First-principles data

a vacancy of B beside O on N's site in free-standing monolayer h-BN was studied in HSE06 (remark: such sites, shapes and spins missed their lab check), where its shortest O–B interatomic distance at charge -2 equals 1.36 Å and its q_Bader(O), charge state -2 equals -1.61 e.
An O atom (bonded to 3 Ga at 1.83 to 1.95 Å) in amorphous In-Ga oxide (In:Ga = 1:5) (defect-free, quenched sample 5) was studied in r²SCAN with semicore states (remark: such values missed their lab check; a learned potential made the glass), where its C_Q (e²qQ/h) of ¹⁷O equals 4.85 MHz.
Within r2SCAN, an In atom (bonded to 5 O and 1 H; to 6 O without the defect; 1.85 Å from the defect) at an O vacancy with one H 4.4 Å away (charge -1; as H on metal; the missing O was bonded to 2 In and 2 Zn; the metals nearest to the vacant site are In at 1.8 Å, In at 2.0 Å, Zn at 2.2 Å, Zn at 3.2 Å and In at 3.5 Å) in indium zinc oxide (amorphous, 2 In per 1 Zn) (remark: not checked against measurements; a learned potential made the glass; the structure isn't a minimum in HSE06; it may ionize in a larger cell; metals trap two of the electrons, and in HSE06 such forms are almost never as stable as charge +1; without the cell's charged background, about 0.2 eV higher per unit of positive charge; with the core hole its sign may differ) is found to have an initial-state In 1s core-level binding energy shift relative to the In average in the defect-free film of -0.10 eV and an initial-state In 1s core-level binding energy shift relative to the same atom in the defect-free structure of 0.07 eV.
Within r2SCAN, an O atom (bonded to 3 Ga; 2.72 Å from the defect) at an O vacancy holding one H (charge +1; as H on metal; the missing O was bonded to 2 Ga and 1 Zn; nearest metals Ga at 1.6 Å, Zn at 2.3 Å, Ga at 2.8 Å, Ga at 2.8 Å and Ga at 3.2 Å) in amorphous Ga-Zn oxide (Ga:Zn = 5:1) (remark: such values missed their lab check; a learned potential made the glass) is found to have a C_Q (e²qQ/h) of ¹⁷O of 6.31 MHz and an electric-field-gradient (EFG) asymmetry η of 0.41.
a single interstitial Sr atom in a-SiBCN:H with 8% H (net charge 0, mean of per-cell minimum-energy sites) was studied in r2SCAN (remark: the glass is a bond-switching model; the guest binds to a flaw of the glass in some cells), where its N↑ − N↓ equals 0.0 μ_B.
Vanadium (V, which isn't a vacancy) on Al's site in rhombohedral LaAlO3 [R-3c] (net spin 0 μB at charge +2 and 1 μB at charge +1) was studied in DD-r²SCAN + one-dimensional multiphonon theory with HSE06 coupling (remark: depends on where the coupling is taken; such values missed their lab check badly, and real capture can be far faster), where its direct NMP hole capture cross section, 300 K, charge state +1 equals 2.3e-21 cm².
Within r²SCAN+rVV10, a Ga atom (in C2H5Ga; bonded to C, and to 3 Pt of the surface) of reacted GaEt3 (split into C2H5Ga (on Pt) and 2 × C2H5 (on Pt)) on bare Pt(111) slab (adsorbed at a surface density of 0.94 × 10¹⁴ per cm²) (remark: other products may be lower) is found to have a gallium–carbon bond length of 1.95 Å, a shortest Ga–Pt bond length to the surface of 2.44 Å, a distance from Ga to the farthest surface Pt atom bonded to it of 2.48 Å and a Δz above the uppermost heavy atom of the adsorbate-free surface of 1.9 Å.
The complex formed by a silicon-on-carbon antisite defect and a magnesium substitutional on silicon in 4H-SiC (on the hexagonal site of Si and the quasi-cubic site of C, magnetic moment 2 μB at charge +2 and 1 μB at charge +1, metastable configuration at charge +2) was studied in r2SCAN (remark: it has rearranged away from the named sites; one charge is never the lowest (negative U); such barriers missed their lab check, and real ones can be far lower), where its ΔE_b for e⁻ capture (Marcus), initial charge state +2 equals 1.12 eV, its ΔE_b for hole capture, q = +1 (classical, from potential energy curves along the configuration coordinate) equals 0.01 eV and its Marcus-theory energy barrier to hole capture, initial charge +1 equals 0.02 eV.